First-principles data

## amorphous Al$_2$O$_3$ surface at a coverage of 7.2 F atoms per nm², surface Al atom (bonded to F and 4 O, and to S of the adsorbate; 1.7 Å below the adsorbate-free surface's top heavy atom) beside intact adsorbed EtSH, coverage 0.90 per nm²
r²SCAN ΔSCF on r²SCAN+rVV10 geometries results
remark: its lab check passed, but had no case like this; one small patch, and a learned potential made the glass; the surface is metastable, as it has a lower form; a bond of the surface opens
XPS chemical shift of Al 2p3/2 from the substrate component: 0.40 eV
initial-state contribution to the substrate-referenced aluminum 2p3/2 binding-energy shift: 0.48 eV
final-state contribution to the Al 2p3/2 core-level shift relative to the substrate peak: -0.08 eV